Simulation summary

Q: What does DFT (LDA) give for Hg5Se2Te3 (C2, #5) ((001)-plane biaxial strain: -3%)?
A: The volume is 29.6 Å³ per atom.

Q: What does WC give for AlInO3 (C2/m, #12) (uniaxial ε_[001] = +4.5%, ε⊥ = 0)?
A: The computed band gap is 1.97 eV.

Task: estimate the rev-vdW-DF2 result for GST124 (R3m, #160) (+1.5% uniaxial strain parallel to [1-100]).
Answer: volume 31.3 Å³ per atom

Task: estimate the DFT (LDA) result for AlGa2N2Sb (P3m1, #156).
Answer: volume 15.5 Å³ per atom

Q: What does vdW-DF-C09 give for In2GaTe4 (P3m1)?
A: The density of states within about 0.2 eV of the Fermi level is 0.469 states/eV per atom.

Task: estimate the PBE0 result for SnHf3O8 (P-4m2, #115).
Answer: computed smallest direct gap 4.632 eV

Task: estimate the SevenNet-l3i5 (machine-learned potential) result for hexagonal cadmium selenide.
Answer: bulk modulus 45 GPa
Experimentally, CdSe (P63mc) has a bulk modulus of 53.2 GPa (ultrasonics).

Q: What does vdW-DF-C09 give for zincblende SnGe (pressurized to 4 GPa)?
A: The shear modulus (Hill average) is 32.17 GPa, the Young's modulus (Hill average) is 83.60 GPa, the elastic constant C11 is 98.49 GPa, the elastic constant C12 is 54.98 GPa and the elastic constant C44 is 41.82 GPa.